DFT results

HfZr2N3 in Cmcm, no. 63, -2% (001) biaxial strain / LAK / density of states N(E) averaged over approximately EF ± 0.4 eV 0.283 states/eV per atom
Pd8In2Se in P4/mmm, +6.75% shear strain between [100] and [001] / optB88-vdW / density of states N(E) averaged over approximately EF ± 0.4 eV 0.353 states/eV per atom
MgVPCl in P4/mmm, no. 123, -0.75% (001) biaxial strain / LDA (VWN) (remark: doubtful) / density of states N(E) averaged over approximately EF ± 0.4 eV 0.742 states/eV per atom
WV3O8 in C2/m, no. 12 / AM05+U / density of states N(E) averaged over approximately EF ± 0.4 eV 0.159 states/eV per atom / degree of spin polarisation around EF 77.76 % / largest local magnetic moment (spin contribution) 1.800 μB
rutile VO2, ferromagnetic (110) planes stacked antiferromagnetically / PBE / density of states N(E) averaged over approximately EF ± 0.4 eV 0.697 states/eV per atom / largest local magnetic moment (spin contribution) 0.887 μB / ΔE with respect to the FM-initialized state 73.86 meV per V atom
La4Rh3 in I-43d, no. 220, +1.5% (110) biaxial strain / PBE / density of states N(E) averaged over approximately EF ± 0.4 eV 0.589 states/eV per atom / energy relative to the unstrained structure 2.574 meV/atom / average of the two in-plane principal stresses (tension taken as positive) 1.098 GPa
MgP2H8 in P-3m1, no. 164 / LDA (remark: doubtful: it relaxed to a cell whose proportions differ from the given one's by over 8%) / density of states N(E) averaged over approximately EF ± 0.4 eV 0.213 states/eV per atom
WHfIr2O8 in Pmmm, no. 47 / PBE / density of states N(E) averaged over approximately EF ± 0.4 eV 0.415 states/eV per atom
Ti3VSi8 in Amm2, no. 38, (001) biaxial strain, ε∥ = -2.4%, ε⊥ = 0 / RPBE / density of states N(E) averaged over approximately EF ± 0.4 eV 0.357 states/eV per atom
LaYRh6Al4 in P6/mmm, no. 191 / rev-vdW-DF2 (remark: doubtful) / density of states N(E) averaged over approximately EF ± 0.4 eV 0.506 states/eV per atom
ordered Sn0.5Ge0.5Se2 in P-3m1, no. 164, +3% shear, axes [0001] and [1-100] / RPBE+D3 / density of states N(E) averaged over approximately EF ± 0.4 eV 0.248 states/eV per atom
TaSi2C3 in Cm, no. 8 / PBEsol / density of states N(E) averaged over approximately EF ± 0.4 eV 0.269 states/eV per atom
Zr4AlC3 in P63/mmc / rev-vdW-DF2 / density of states N(E) averaged over approximately EF ± 0.4 eV 0.266 states/eV per atom
PtPdSi in P42/mmc, no. 131 / r2SCAN / density of states N(E) averaged over approximately EF ± 0.4 eV 0.356 states/eV per atom
Na9Sn4 in Cmcm, no. 63, +1% (001) biaxial strain / PBEsol / density of states N(E) averaged over approximately EF ± 0.4 eV 0.284 states/eV per atom / energy relative to the unstrained structure 0.938 meV/atom / average of the two in-plane principal stresses (tension taken as positive) 0.533 GPa
Ba in Im-3m / AM05 / density of states N(E) averaged over approximately EF ± 0.4 eV 1.427 states/eV per atom
NbTi3O8 in P2/m, no. 10 / r2SCAN (remark: doubtful) / density of states N(E) averaged over approximately EF ± 0.4 eV 0.332 states/eV per atom
RuO2 in Pa-3, no. 205, 3 GPa / PBEsol / density of states N(E) averaged over approximately EF ± 0.4 eV 0.477 states/eV per atom / enthalpy relative to the rutile phase 27.37 meV/atom
AlCu in P4/mmm, no. 123 / PBE / density of states N(E) averaged over approximately EF ± 0.4 eV 0.327 states/eV per atom / configurational energy (R-3m ordering taken as zero) -29.46 meV/atom
TiMoN2 in P-6m2, no. 187, P-6m2 ordering, 6% unlike pairs / PBEsol / density of states N(E) averaged over approximately EF ± 0.4 eV 0.467 states/eV per atom
fcc Ti / PBE / density of states N(E) averaged over approximately EF ± 0.4 eV 1.695 states/eV per atom
CoFe in R-3m / WC / density of states N(E) averaged over approximately EF ± 0.4 eV 1.238 states/eV per atom / degree of spin polarisation around EF -39.85 % / largest local magnetic moment (spin contribution) 2.512 μB; vs experiment: CoFe (Pm-3m): ordered moment = 2.9 μB (for Fe, ordered alloy, neutron diffraction and magnetometer)
LuLa4Sc3Si4 in C2/m, no. 12, under uniaxial strain of +1% in the [001] direction, other dimensions fixed / WC / density of states N(E) averaged over approximately EF ± 0.4 eV 1.100 states/eV per atom
CrRe2O9 in P4/mmm, no. 123 / PBE / density of states N(E) averaged over approximately EF ± 0.4 eV 0.234 states/eV per atom
σ-Ta2Al in P42/mnm, at 5 GPa / PBE / density of states N(E) averaged over approximately EF ± 0.4 eV 0.619 states/eV per atom
Hf2TiWSi8 in C222, no. 21, +3.38% shear, axes [001] and [100] / r2SCAN / density of states N(E) averaged over approximately EF ± 0.4 eV 0.285 states/eV per atom
CoO in R-3m, no. 166 / LDA / density of states N(E) averaged over approximately EF ± 0.4 eV 0.891 states/eV per atom / largest local magnetic moment (spin contribution) 2.201 μB; vs experiment: CoO (NaCl type): ordered moment = 3.8 μB (for Co, low temperature, type 2 structure, moment 11.5 deg from [001], neutron diffraction)
NbSiO4 in I41md, no. 109, keeping the SiGeO4 lattice / PBEsol (remark: doubtful: a missing or small moment may come from starting with too little spin, or none) / density of states N(E) averaged over approximately EF ± 0.4 eV 0.329 states/eV per atom
RuAl5Cu in P-6m2, no. 187 / PBEsol / density of states N(E) averaged over approximately EF ± 0.4 eV 0.446 states/eV per atom
RuCoNi2Si8 in R3m, at 6 GPa / LAK / density of states N(E) averaged over approximately EF ± 0.4 eV 0.230 states/eV per atom
Ti2TaNbCo8 in R3m, no. 160, under uniaxial strain of +4.5% in the [11-20] direction, other dimensions fixed / PBEsol / density of states N(E) averaged over approximately EF ± 0.4 eV 1.494 states/eV per atom / uniaxial stress σ (positive in tension) 16.39 GPa
ordered Hf0.5Ti0.5N in C2/m, no. 12 / LAK / density of states N(E) averaged over approximately EF ± 0.4 eV 0.388 states/eV per atom